* missing O atom near the interface of amorphous SiO2 with amorphous InGaZnO4, 6.3 Å into the amorphous InGaZnO4 from interface 2, total charge +2, reaction: H in the O vacancy + H on a nearby anion → the vacancy + H2: r²SCAN (remark: one path at one site in one model; the end is hardly a minimum; the reactants have a lower arrangement; not checked against measurements) reaction energy (final less initial state) 0.62 eV
* (Ga2Al)≡N• dangling bond near the Si3N4/polar Al0.25Ga0.75N interfaces, 1.0 Å into the Al0.25Ga0.75N from interface 2, the N face, (000-1), of Al0.25Ga0.75N against Si3N4, total charge 0, reaction: N• + H2 → N-H + H: HSE (remark: one path at one site in one model; the dangling bond's spin starts on another atom; the bonds that change differ from those named; the released atom ends up bonded, not free; an end point may not be fully relaxed; the path dips below its start; the path dips below its end; not checked against measurements) reaction energy (final less initial state) -0.38 eV
* a Si dangling bond (backed by two O and one Si) near the interface of SiO2 on Si(001) (model 2), 0.9 Å into the amorphous SiO2 from interface 1, total charge 0, reaction: Si• + HCl → Si-Cl + H: r²SCAN+rVV10 (remark: one path at one site in one model; not checked against measurements) reaction energy (final less initial state) 0.21 eV
* a C dangling bond (backed by three Si) near the interface of Al2O3 on 4H-SiC(0001), 1.0 Å into the 4H-SiC from interface 2, the C face, (000-1), of 4H-SiC against Al2O3, total charge 0, reaction: among the atoms of C• + H2, a step that breaks C-H and Al-H and forms C-H, Al-H and Al-H: HISS (remark: one path at one site in one model; the dangling bond's spin starts on another atom; an end point may not be fully relaxed; the path dips below its start; the same calculation in HSE06 missed its lab check) reaction energy (final less initial state) -0.59 eV
* a regular As-As bond near the interface of Al2O3 on As-terminated In0.5Ga0.5As(001), 1.2 Å into the In0.5Ga0.5As from interface 2, the lower As-terminated (001) face of In0.5Ga0.5As against Al2O3, total charge 0, reaction: As-As + H2O → As-OH + H-As: r²SCAN (remark: one path at one site in one model; an end point may not be fully relaxed; the path dips below its start; not checked against measurements) reaction energy (final less initial state) 0.58 eV
* O vacancy near the interface of the (001) face of monoclinic HfO2 on amorphous SiO2, 2.2 Å into the amorphous SiO2 from interface 1, total charge 0, reaction: Si-Si + H2 → Si-H + H-Si: r²SCAN (remark: one path at one site in one model; an end point may not be fully relaxed; may include a change elsewhere in the stack; the path dips below its end; not checked against measurements) reaction energy (final less initial state) -0.58 eV
* Si2N2O/Si(001), Si dangling bond (backed by three Si, a centre of the Pb family) near the interface, 0.8 Å into the Si from interface 1, total charge 0, reaction: Si• + H2 → Si-H + H: r²SCAN+rVV10 (remark: one path at one site in one model; the released atom ends up bonded, not free; an end point may not be fully relaxed; the path dips below its start; the products have a lower arrangement; the same calculation in HSE06 missed its lab check) reaction energy (final less initial state) 0.26 eV
* a Si dangling bond (backed by two Si and one O) near the interface of HfO2 on Si(001), 0.4 Å into the Si from interface 1, the upper (001) face of Si against HfO2, total charge 0, reaction: Si• + HF → Si-F + H: r²SCAN+rVV10 (remark: one path at one site in one model; the released atom ends up bonded, not free; an end point may not be fully relaxed; the reactants have a lower arrangement; not checked against measurements) reaction energy (final less initial state) -1.08 eV
* non-defect O atom near the interface of a-InGaZnO4 with an a-Al2O3 overlayer, 1.4 Å into the amorphous Al2O3 from interface 2, total charge +1, reaction: among the atoms of O-H, a step that breaks In-O, In-O, In-O, Zn-O, O-Al, O-H, Al-O and Al-O and forms In-O, In-O, In-O, O-Al, O-Al and O-H: r²SCAN (remark: one path at one site in one model; may include a change elsewhere in the stack; an end point may not be fully relaxed; the products have a lower arrangement; not checked against measurements) reaction energy (final less initial state) 0.84 eV
* a Ga dangling bond (backed by three N) near the interface of SiO2 on GaN(1-100), 0.7 Å into the GaN from interface 1, total charge 0, reaction: Ga• + H2 → Ga-H + H: HISS (remark: one path at one site in one model; the end was held apart, and is no minimum; not checked against measurements) reaction energy (final less initial state) 0.93 eV
* dangling bond of N3≡Ga• type near the GaN(0001)/HfO2 interface, 0.7 Å into the GaN from interface 1, the Ga face, (0001), of GaN against HfO2, total charge 0, reaction: Ga• + H2 → Ga-H + H: r²SCAN (remark: one path at one site in one model; the end was held apart, and is no minimum; the released atom ends up bonded, not free; not checked against measurements) reaction energy (final less initial state) 0.82 eV
* undercoordinated As with one dangling bond, two bonds to Ga and one to Al near the interface of Al2O3-capped, As-terminated GaAs(001), 1.0 Å into the GaAs from interface 2, the lower As-terminated (001) face of GaAs against Al2O3, total charge +1, reaction: among the atoms of As-H + H in a bond of the channel, a step that breaks As-Al and As-H and forms As-H and Ga-As: HSE (remark: one path at one site in one model; not checked against measurements) reaction energy (final less initial state) -1.03 eV
* a regular Al-O bond near the interface of Al2O3 on GaN(0001), 1.6 Å into the amorphous Al2O3 from interface 1, the Ga face, (0001), of GaN against Al2O3, total charge 0, reaction: Al-O + H2O → Al-OH + H-O: RPBE (remark: one path at one site in one model; the bonds that change differ from those named; not checked against measurements) reaction energy (final less initial state) 0.60 eV
* Si•(Si₂Ge) dangling bond near the HfO2/SiO2/Si0.5Ge0.5(001) interface with the Si0.5Ge0.5 held to the Si in-plane lattice, 0.6 Å into the Si0.5Ge0.5 from interface 4, the lower (001) face of Si0.5Ge0.5 against SiO2, total charge 0, reaction: Si• + H2 → Si-H + H: HSE (remark: one path at one site in one model; the released atom ends up bonded, not free; the products have a lower arrangement; this method missed its lab check) reaction energy (final less initial state) 0.23 eV
* an O vacancy near the interface of amorphous Al2O3 on amorphous SiO2, 0.5 Å into the amorphous SiO2 from interface 1, total charge +1, reaction: H in the O vacancy → the vacancy + H on a nearby anion: HISS (remark: one path at one site in one model; the products have a lower arrangement; not checked against measurements) reaction energy (final less initial state) 1.54 eV
* near-interface O vacancy in Si4O5N2/Si(001), 4.7 Å into the amorphous Si4O5N2 from interface 1, total charge +1, reaction: among the atoms of Si-H-Si, a step that breaks Si-H and forms N-H: r²SCAN (remark: one path at one site in one model; the products have a lower arrangement; not checked against measurements) reaction energy (final less initial state) 1.86 eV
* near-interface C dangling bond with three Si back-bonds at SiO2 on both polar faces of 4H-SiC, in model 4, 0.8 Å into the 4H-SiC from interface 2, the C face, (000-1), of 4H-SiC against SiO2, total charge 0, reaction: C• + H2 → C-H + H: RPBE (remark: one path at one site in one model; the reactants have a lower arrangement; the products have a lower arrangement; the same calculation in HSE06 missed its lab check) reaction energy (final less initial state) -0.35 eV
* missing O atom near the interface of amorphous Al2O3 with amorphous In3GaZn2O8, 2.6 Å into the amorphous In3GaZn2O8 from interface 1, total charge +1, reaction: H in the O vacancy → the vacancy + H on a nearby anion: HSE (remark: one path at one site in one model; an end point may not be fully relaxed; the products have a lower arrangement; not checked against measurements) reaction energy (final less initial state) 0.03 eV
* an O vacancy near the interface of amorphous Al2O3 on amorphous InGa3Zn2O8, 5.2 Å into the amorphous Al2O3 from interface 1, total charge +2, reaction: H in the O vacancy + H on a nearby anion → the vacancy + H2: HISS (remark: one path at one site in one model; the H2 is bound to the site; the reactants have a lower arrangement; the products have a lower arrangement; not checked against measurements) reaction energy (final less initial state) 1.12 eV
* near-interface Ge dangling bond with three Ge back-bonds at Al2O3/Ge(001), 0.7 Å into the Ge from interface 1, the upper (001) face of Ge against Al2O3, total charge +1, reaction: Ge-H + H on an anion → bare Ge + H2: HSE (remark: one path at one site in one model; the atom ends bonded to another, not bare; an end point may not be fully relaxed; the reactants have a lower arrangement; not checked against measurements) reaction energy (final less initial state) 0.90 eV
* (Si2Ga)≡N• dangling bond near the Si3N4/polar GaN interfaces, 1.1 Å into the amorphous Si3N4 from interface 1, the Ga face, (0001), of GaN against Si3N4, total charge 0, reaction: N• + H2 → N-H + H: LC-ωPBE (remark: one path at one site in one model; the released atom ends up bonded, not free; an end point may not be fully relaxed; the path dips below its end; the products have a lower arrangement; not checked against measurements) reaction energy (final less initial state) -1.15 eV
* near-interface Si dangling-bond defect (two Ge neighbors, one Si neighbor) in HfO2/SiO2/strained Si0.75Ge0.25(001) (lattice-matched in plane to Si), 0.6 Å into the Si0.75Ge0.25 from interface 4, the lower (001) face of Si0.75Ge0.25 against SiO2, total charge 0, reaction: Si-H + NH3 → Si-NH2 + H2: r²SCAN (remark: one path at one site in one model; the bonds that change differ from those named; an end point may not be fully relaxed; the path dips below its end; not checked against measurements) reaction energy (final less initial state) 0.14 eV
* regular Zn-O bond near the a-Al2O3/a-InGaZn4O7 interface, 0.2 Å into the amorphous Al2O3 from interface 1, total charge 0, reaction: among the atoms of Zn-O + HF, a step that breaks Zn-O, O-H, O-Al, Al-O, Al-O, Al-O, Al-O and F-H and forms Ga-O, O-Al, O-Al, O-Al, Al-O, Al-F, Al-O, Al-O, Al-O, Al-F, Al-O and O-H: r²SCAN+rVV10 (remark: one path at one site in one model; an end point may not be fully relaxed; the path dips below its start; the products have a lower arrangement; not checked against measurements) reaction energy (final less initial state) -0.49 eV
* near-interfacial N-vacancy defect in a stack of hexagonal BN on single-layer MoS2, 1.8 Å into the h-BN from interface 1, total charge +2, reaction: H in the N vacancy → the vacancy + H on a nearby anion: r²SCAN+rVV10 (remark: one path at one site in one model; not checked against measurements) reaction energy (final less initial state) 0.71 eV
* a Si dangling bond (backed by two O and one Si) near the interface of SiO2 on Si0.75Ge0.25(110) strained to Si, 1.4 Å into the amorphous SiO2 from interface 1, total charge 0, reaction: Si-H → H in one of that atom's back bonds: RPBE (remark: one path at one site in one model; the bonds that change differ from those named; the same calculation in HSE06 missed its lab check) reaction energy (final less initial state) 1.59 eV
* regular Hf-O bond near the a-HfO2/a-InGaZn4O7 interface, 0.9 Å into the amorphous HfO2 from interface 1, total charge 0, reaction: Hf-O + H2 → Hf-H + H-O: r²SCAN (remark: one path at one site in one model; an end point may not be fully relaxed; the path dips below its start; not checked against measurements) reaction energy (final less initial state) -0.02 eV
* Si dangling-bond defect of the Si_2O≡Si type near the interface of Al2O3 on Si(001), 0.6 Å into the Si from interface 1, the upper (001) face of Si against Al2O3, total charge 0, reaction: Si• + H2O → Si-OH + H: r²SCAN+rVV10 (remark: one path at one site in one model; the released atom ends up bonded, not free; an end point may not be fully relaxed; the path dips below its start; not checked against measurements) reaction energy (final less initial state) -0.49 eV
* ordinary Ge–Ge bond in the vicinity of the interface of nitrided GeO2 with (001) germanium, 1.1 Å into the Ge from interface 2, total charge 0, reaction: among the atoms of Ge-Ge + H2O, a step that breaks Ge-Ge and O-H and forms Ge-H and Ge-H: RPBE (remark: one path at one site in one model; not checked against measurements) reaction energy (final less initial state) 0.97 eV
* near-interface Ge dangling bond with three Ge back-bonds at HfO2/Ge(001), 0.7 Å into the Ge from interface 2, the lower (001) face of Ge against HfO2, total charge 0, reaction: Ge• + H2 → Ge-H + H: HSE (remark: one path at one site in one model; the released atom ends up bonded, not free; an end point may not be fully relaxed; may include a change elsewhere in the stack; the path dips below its start; not checked against measurements) reaction energy (final less initial state) 0.19 eV
* regular Si-O bond near the interface of orthorhombic Hf0.5Zr0.5O2(100) on amorphous SiO2, 0.6 Å into the amorphous SiO2 from interface 1, total charge 0, reaction: among the atoms of Si-O + H2O, a step that breaks Hf-O, Hf-O and O-H and forms Hf-O and O-H: HISS (remark: one path at one site in one model; not checked against measurements) reaction energy (final less initial state) 1.53 eV
* regular Si-O bond near the a-La2O3/a-SiO2 interface, 2.7 Å into the amorphous SiO2 from interface 1, total charge 0, reaction: Si-O + H2O → Si-OH + H-O: HSE (remark: one path at one site in one model; not checked against measurements) reaction energy (final less initial state) -1.71 eV
* a regular Al-O bond near the interface of Al2O3 on Al0.25Ga0.75N(0001), 1.6 Å into the amorphous Al2O3 from interface 1, the Ga face, (0001), of Al0.25Ga0.75N against Al2O3, total charge 0, reaction: among the atoms of Al-O + H2O, a step that breaks Ga-O, O-Al, O-Al, Al-O and O-H and forms Ga-O, Al-O, O-H, O-Al, Al-O, Al-O and Al-O: r²SCAN (remark: one path at one site in one model; not checked against measurements) reaction energy (final less initial state) -0.64 eV